Task: estimate the r2SCAN meta-GGA result for a substitutional Au impurity at the Pt site (AuPt) (site 2 of 4) in ZnPt9Hf2 (P4/mmm, No. 123) (on 1 of 18 sublattice sites).
Answer: substitution energy 0.8 eV